PET-OMat-S (machine-learned potential) run on AgRh2Sc in P4/mmm finished: VRH shear modulus G = 56.77 GPa, polycrystalline Young's modulus (Hill) = 150.3 GPa, elastic constant C11 = 199.3 GPa, elastic constant C12 = 102.2 GPa, elastic constant C13 = 124.0 GPa, elastic constant C33 = 183.9 GPa
DFT (LDA) run on SbScSeTe2 in C2/m finished: CBM effective mass = 0.68 m_0
PET-OMAD-S (machine-learned potential) run on CaCu2SiS4 in I-42m finished: lowest ω_opt(Γ) (< 0 if imaginary) = 64.95 1/cm
DFT-PBEsol run on AuCl3Cs2K2 in P4/mmm finished: hole effective mass mh* harmonically averaged over directions = 0.822 m_0, VRH shear modulus G = 6.94 GPa, polycrystalline Young's modulus (Hill) = 17.95 GPa, highest Γ-point phonon frequency of the simulation cell = 135.7 1/cm, K4AuCl3–Cs4AuCl3 mixing energy (Pm-3m endmembers as reference) = 28.33 meV per atom, Poisson's ratio (Voigt–Reuss–Hill average) = 0.294